First-principles data

Crystal	Case	Theory	Remark	Result
N_O in amorphous In-Ga-Zn-O (In:Ga:Zn = 2:1:1)	charge state -1, nitride ion, bond lengths N–Zn 1.97 Å and N–In 2.01, 2.15 and 2.15 Å	r2SCAN	a learned potential made the glass	highest harmonic wavenumber of the defect's atoms, with the host held 768 cm-1; Bader charge of that N -1.50 e
Cl interstitial in amorphous Ga-Zn-O (Ga:Zn = 1:1)	charge -1, as a chloride ion, with Cl bonded to Zn at 2.34 Å, Ga at 2.58 Å, Zn at 2.79 Å	r2SCAN	a learned potential made the glass	highest harmonic wavenumber of the defect's atoms, with the host held 253 cm-1; Bader charge of that Cl -0.68 e
F interstitial in amorphous Ga-Zn-O (Ga:Zn = 1:2)	charge -1, as a fluoride ion, with F bonded to Zn at 1.99 Å, Ga at 2.01 Å, Zn at 2.12 Å	r2SCAN	a learned potential made the glass	highest harmonic wavenumber of the defect's atoms, with the host held 401 cm-1; Bader charge of that F -0.80 e
interstitial O in amorphous In-Zn oxide (In:Zn = 1:2)	charge -2, as an oxide ion, with O bonded to Zn at 1.93 Å, In at 2.12 Å, In at 2.21 Å	r2SCAN	a learned potential made the glass	highest harmonic wavenumber of the defect's atoms, with the host held 542 cm-1; Bader charge of that O -1.28 e
one added water molecule (whole or as two hydroxyls) in amorphous In-Zn oxide (In:Zn = 1:3)	charge 0, as two hydroxyls, with O bonded to Zn at 2.00 Å, Zn at 2.02 Å, Zn at 2.04 Å, and O bonded to In at 2.16 Å, Zn at 2.21 Å, Zn at 2.26 Å	r2SCAN	a learned potential made the glass	highest harmonic wavenumber of the defect's atoms, with the host held 3703 cm-1; mean Bader charge of that O -1.27 e
F_O in amorphous In-Ga-Zn-O (In:Ga:Zn = 3:2:1)	charge +1, as a fluoride ion, with F bonded to In at 2.18 Å, In at 2.20 Å, Ga at 2.24 Å	r2SCAN	a learned potential made the glass	highest harmonic wavenumber of the defect's atoms, with the host held 362 cm-1; Bader charge of that F -0.80 e
N on O's site in amorphous InGaZnO4	charge -1, as a nitride ion, with N bonded to Ga at 1.93 Å, Ga at 1.98 Å, Zn at 1.99 Å, In at 2.19 Å	r2SCAN	a learned potential made the glass	highest harmonic wavenumber of the defect's atoms, with the host held 641 cm-1; Bader charge of that N -1.56 e
N_O in amorphous In-Ga-Zn-O (In:Ga:Zn = 5:1:6)	charge -1, as a nitride ion, with N bonded to Zn at 2.02 Å, Zn at 2.05 Å, In at 2.15 Å, In at 2.29 Å, Zn at 2.45 Å	r2SCAN	a learned potential made the glass	highest harmonic wavenumber of the defect's atoms, with the host held 559 cm-1; Bader charge of that N -1.54 e
fluorine substituting for oxygen in amorphous indium gallium oxide with In:Ga = 1:5	charge +1, as a fluoride ion, with F bonded to Ga at 1.90 Å, Ga at 2.11 Å, In at 2.27 Å	r2SCAN	a learned potential made the glass	highest harmonic wavenumber of the defect's atoms, with the host held 443 cm-1; Bader charge of that F -0.78 e
F on O's site in amorphous In-Ga-Zn oxide (In:Ga:Zn = 1:3:2)	charge +1, as a fluoride ion, with F bonded to Ga at 1.95 Å, In at 2.23 Å, In at 2.35 Å	r2SCAN	a learned potential made the glass	highest harmonic wavenumber of the defect's atoms, with the host held 397 cm-1; Bader charge of that F -0.80 e
F on O's site in amorphous In-Ga oxide (In:Ga = 3:1)	charge -1, as a fluoride ion, with two electrons trapped near it, with F bonded to Ga at 1.85 Å, In at 2.15 Å	r2SCAN	a learned potential made the glass; in a larger cell the conduction band may take its electrons	highest harmonic wavenumber of the defect's atoms, with the host held 500 cm-1; Bader charge of that F -0.79 e
O_i in a-In-Ga-Zn-O (In:Ga:Zn = 4:1:1)	charge -2, as an oxide ion, with O bonded to In at 2.05 Å, In at 2.08 Å, In at 2.18 Å	r2SCAN	a learned potential made the glass	highest harmonic wavenumber of the defect's atoms, with the host held 650 cm-1; Bader charge of that O -1.31 e
F_O in amorphous In-Ga-Zn-O (In:Ga:Zn = 3:1:2)	charge +1, as a fluoride ion, with F bonded to Zn at 2.00 Å, Zn at 2.30 Å, Ga at 2.30 Å, In at 2.30 Å	r2SCAN	a learned potential made the glass	highest harmonic wavenumber of the defect's atoms, with the host held 356 cm-1; Bader charge of that F -0.79 e
Cl_i in a-In-Ga-Zn-O (In:Ga:Zn = 2:3:1)	charge -1, as a chloride ion, with Cl bonded to In at 2.48 Å, In at 2.70 Å, In at 2.76 Å	r2SCAN	a learned potential made the glass	highest harmonic wavenumber of the defect's atoms, with the host held 290 cm-1; Bader charge of that Cl -0.64 e
nitrogen substituting for oxygen in amorphous indium gallium oxide with In:Ga = 1:2	charge -1, as a nitride ion, with N bonded to Ga at 1.87 Å, Ga at 1.96 Å, In at 2.16 Å, In at 2.19 Å	r2SCAN	a learned potential made the glass	highest harmonic wavenumber of the defect's atoms, with the host held 725 cm-1; Bader charge of that N -1.55 e
F_i in a-In2O3	charge state -1, F⁻ ion bound to In (2.15 Å) and In (2.17 Å)	r2SCAN	a learned potential made the glass	highest harmonic wavenumber of the defect's atoms, with the host held 426 cm-1; Bader charge of that F -0.80 e
Cl_O in amorphous In-Ga-Zn-O (In:Ga:Zn = 4:2:3)	charge +1, as a chloride ion, with Cl bonded to Ga at 2.28 Å, Zn at 2.48 Å, Zn at 2.65 Å, In at 2.75 Å	r2SCAN	a learned potential made the glass	highest harmonic wavenumber of the defect's atoms, with the host held 274 cm-1; Bader charge of that Cl -0.62 e
F_O in amorphous In-Ga-Zn-O (In:Ga:Zn = 1:1:2)	charge -1, as a fluoride ion, with two electrons trapped near it, with F bonded to Zn at 2.04 Å, Zn at 2.13 Å, Ga at 2.24 Å, Zn at 2.28 Å	r2SCAN	a learned potential made the glass	highest harmonic wavenumber of the defect's atoms, with the host held 326 cm-1; Bader charge of that F -0.80 e
N on O's site in amorphous Ga-Zn oxide (Ga:Zn = 2:1)	charge -1, as a nitride ion, with N bonded to Ga at 1.88 Å, Ga at 1.91 Å, Ga at 1.92 Å, Zn at 1.98 Å	r2SCAN	a learned potential made the glass	highest harmonic wavenumber of the defect's atoms, with the host held 751 cm-1; Bader charge of that N -1.64 e
N on O's site in amorphous In-Ga-Zn oxide (In:Ga:Zn = 10:1:1)	charge -1, as a nitride ion, with N bonded to In at 2.11 Å, In at 2.11 Å, In at 2.14 Å, In at 2.14 Å	r2SCAN	a learned potential made the glass	highest harmonic wavenumber of the defect's atoms, with the host held 628 cm-1; Bader charge of that N -1.54 e
F_O in amorphous In-Ga-Zn-O (In:Ga:Zn = 2:2:1)	charge -1, as a fluoride ion, with two electrons trapped near it, with F bonded to In at 2.17 Å, In at 2.25 Å, In at 2.52 Å	r2SCAN	a learned potential made the glass; in a larger cell the conduction band may take its electrons	highest harmonic wavenumber of the defect's atoms, with the host held 323 cm-1; Bader charge of that F -0.80 e
fluorine substituting for oxygen in amorphous gallium zinc oxide with Ga:Zn = 1:5	charge -1, as a fluoride ion, with two electrons trapped near it, with F bonded to Ga at 1.99 Å, Zn at 2.04 Å	r2SCAN	a learned potential made the glass; the ion has left its site, so it's more like an interstitial near a neutral vacancy	highest harmonic wavenumber of the defect's atoms, with the host held 355 cm-1; Bader charge of that F -0.80 e
N_O in amorphous In-Ga-Zn-O (In:Ga:Zn = 2:1:3)	charge -1, as a nitride ion, with N bonded to Ga at 1.86 Å, Zn at 1.93 Å, Ga at 1.98 Å, Zn at 2.15 Å	r2SCAN	a learned potential made the glass	highest harmonic wavenumber of the defect's atoms, with the host held 725 cm-1; Bader charge of that N -1.55 e
F on O's site in amorphous Ga-Zn oxide (Ga:Zn = 5:1)	charge +1, as a fluoride ion, with F bonded to Ga at 1.89 Å, Ga at 1.97 Å	r2SCAN	a learned potential made the glass	highest harmonic wavenumber of the defect's atoms, with the host held 496 cm-1; Bader charge of that F -0.79 e
F_i in a-In-Ga-Zn-O (In:Ga:Zn = 1:4:1)	charge state -1, F⁻ ion bound to one Ga at 1.84 Å and one Zn at 2.44 Å	r2SCAN	a learned potential made the glass	highest harmonic wavenumber of the defect's atoms, with the host held 495 cm-1; Bader charge of that F -0.80 e
F_i in a-In-Ga-Zn-O (In:Ga:Zn = 5:1:3)	charge -1, as a fluoride ion, with F bonded to Ga at 2.01 Å, In at 2.24 Å, Zn at 2.44 Å	r2SCAN	a learned potential made the glass	highest harmonic wavenumber of the defect's atoms, with the host held 382 cm-1; Bader charge of that F -0.82 e
water molecule taken up intact or as two OH groups by an amorphous oxide of indium, gallium and zinc in the atomic ratio 3:1:1	charge 0, as two hydroxyls, with O bonded to In at 2.18 Å, In at 2.25 Å, In at 2.27 Å, and O bonded to In at 2.20 Å, In at 2.21 Å	r2SCAN	a learned potential made the glass	highest harmonic wavenumber of the defect's atoms, with the host held 3748 cm-1; mean Bader charge of that O -1.25 e
fluorine substituting for oxygen in amorphous indium zinc oxide with In:Zn = 1:5	charge -1, as a fluoride ion, with two electrons trapped near it, with F bonded to Zn at 2.01 Å, Zn at 2.10 Å, In at 2.35 Å	r2SCAN	a learned potential made the glass; in a larger cell the conduction band may take its electrons	highest harmonic wavenumber of the defect's atoms, with the host held 334 cm-1; Bader charge of that F -0.82 e
O interstitial in amorphous In-Zn-O (In:Zn = 5:1)	charge -2, as an oxide ion, with O bonded to In at 2.09 Å, In at 2.12 Å, In at 2.14 Å	r2SCAN	a learned potential made the glass	highest harmonic wavenumber of the defect's atoms, with the host held 579 cm-1; Bader charge of that O -1.26 e
Cl_i in a-Ga2O3	charge -1, as a chloride ion, with Cl bonded to Ga at 2.30 Å, Ga at 2.56 Å	r2SCAN	a learned potential made the glass	highest harmonic wavenumber of the defect's atoms, with the host held 310 cm-1; Bader charge of that Cl -0.66 e
F on O's site in amorphous In-Ga-Zn oxide (In:Ga:Zn = 1:2:1)	charge -1, as a fluoride ion, with two electrons trapped near it, with F bonded to Zn at 2.15 Å, In at 2.17 Å	r2SCAN	a learned potential made the glass; the ion has left its site, so it's more like an interstitial near a neutral vacancy	highest harmonic wavenumber of the defect's atoms, with the host held 354 cm-1; Bader charge of that F -0.81 e
F interstitial in amorphous In-Zn-O (In:Zn = 2:1)	fluorine incorporated as fluoride, binding three indium atoms at 2.13, 2.23 and 2.44 Å, defect charge -1	r2SCAN	a learned potential made the glass	highest harmonic wavenumber of the defect's atoms, with the host held 410 cm-1; Bader charge of that F -0.80 e